DFT results

With r2SCAN, we obtain for an In atom (bonded to 6 O at 2.10 to 2.35 Å) in amorphous InGaZnO₄ quenched at 3 K/ps (quenched, defect-free, sample ID 8) (remark: such values missed their lab check, which had only other elements; a learned potential made the glass) a QCC C_Q for In-115 of -225 MHz and an EFG tensor asymmetry of 0.30.
With HSE06 on r²SCAN geometries, we obtain for an In atom (with a share of the trapped electrons; neighbours O at 2.10, 2.12, 2.20, 2.30 and 2.39 Å; nearest metal In at 3.15 Å; 2.09 Å from the defect) at an O vacancy (charge 0; the missing O was bonded to 3 In; nearest metals In at 1.7 Å, In at 2.1 Å, In at 2.1 Å, In at 3.1 Å and In at 3.6 Å) in amorphous In-Ga-Zn oxide (In:Ga:Zn = 10:1:1) (remark: such values missed their lab check, which had only other elements; a learned potential made the glass; the sign means little, as η is near 1) a QCC C_Q for In-115 of -169 MHz and an EFG tensor asymmetry of 0.94.
With HSE06 on r²SCAN geometries, we obtain for an In atom (bonded to 6 O; 3.54 Å from the defect) at an O vacancy holding one H (charge -1; as H on metal; the missing O was bonded to 3 In; nearest metals In at 2.1 Å, In at 2.4 Å, In at 2.5 Å, In at 3.2 Å and In at 3.6 Å) in amorphous form of In₂O₃ (remark: such values missed their lab check, which had only other elements; a learned potential made the glass; it may ionize in a larger cell; metals trap two of the electrons, and in HSE06 such forms are almost never as stable as charge +1; includes a lasting rearrangement of the glass) a QCC C_Q for In-115 of 109 MHz.
With LAK on r²SCAN geometries, we obtain for an In atom (bonded to 6 O; to 5 O without the defect; 3.65 Å from the defect) at an O vacancy holding one H (charge -1; as H on metal; the missing O was bonded to 1 In, 1 Ga and 2 Zn; nearest metals In at 1.8 Å, Zn at 2.0 Å, Zn at 2.3 Å, Ga at 2.7 Å and Ga at 3.5 Å) in amorphous 2:1:1 indium-gallium-zinc oxide (remark: such values missed their lab check, which had only other elements; a learned potential made the glass; it may ionize in a larger cell; metals trap two of the electrons, and in HSE06 such forms are almost never as stable as charge +1) a QCC C_Q for In-115 of 187 MHz.
With r2SCAN, we obtain for an In atom (neighbours O at 2.04, 2.11, 2.18 and 2.28 Å; H at 1.84 Å; nearest metal Zn at 3.28 Å; 1.84 Å from the defect) at an O vacancy holding one H (charge +1; as H on metal; the missing O was bonded to 2 In, 1 Ga and 1 Zn; nearest metals In at 2.0 Å, In at 2.2 Å, Zn at 2.5 Å, Ga at 2.8 Å and Zn at 3.6 Å) in amorphous 5:1:3 indium-gallium-zinc oxide (remark: such values missed their lab check, which had only other elements; a learned potential made the glass; the structure isn't a minimum in HSE06) a QCC C_Q for In-115 of -204 MHz and an EFG tensor asymmetry of 0.49.
With LAK on r²SCAN geometries, we obtain for an In atom (with a share of the trapped electrons; neighbours O at 2.11, 2.17, 2.17, 2.37 and 2.41 Å; nearest metal In at 2.70 Å; 3.04 Å from the defect) at interstitial H (charge -1; as a hydroxyl; nearest metals In at 2.6 Å, In at 2.7 Å, Ga at 2.8 Å, In at 2.8 Å and In at 3.0 Å) in amorphous In-Ga-O with In:Ga = 1:1 (remark: such values missed their lab check, which had only other elements; a learned potential made the glass; the structure isn't a minimum in HSE06; metals trap two of the electrons, and in HSE06 such forms are almost never as stable as charge +1; includes a lasting rearrangement of the glass; the sign means little, as η is near 1) a QCC C_Q for In-115 of 158 MHz and an EFG tensor asymmetry of 0.99.